We ran GGA-PBEsol on the (001) surface of marrite (AgPbAsS3) (10.9 Å thick layer) and found that its electron affinity χ is 3.9 eV.
We ran LDA on Sr2HfTe4 (010) (Pbam, orthorhombic) (6.6 Å thick layer) and found that its electron affinity χ is 4.0 eV.
When the (100) surface of Ba2Ag2CoO2Se2 (I4/mmm) (8.1 Å film) is calculated with GGA-PBEsol (remark: doubtful), the mean density of states in a window of roughly ±0.2 eV centred on EF is 0.302 states/eV per atom.
When ScPtSn (11-20) (P63mc, hexagonal) (9.0 Å thick layer) is calculated with GGA-PBEsol, the vacuum work function is 4.4 eV.
We ran rVV10 on ordered Sc2Se1.5S0.5Te (Cm, monoclinic) and found that its mean atomic volume is 26 Å³/atom.
We ran HSE on InGaTe (11-20) (P3m1, trigonal) (4.2 Å thick layer) and found that its calculated Eg is 0.7 eV.
We ran HSE12s on ordered Ba0.5Ca0.5Ni2Ge (11-20) (P-6m2, hexagonal) (6.1 Å thick layer) (remark: doubtful) and found that its mean density of states in a window of roughly ±0.2 eV centred on EF is 0.495 states/eV per atom.
When ordered Mo0.5W0.5Fe3Si2 (I4/mmm, tetragonal) is calculated with GGA-PBEsol, the calculated Eg is 0.0 eV.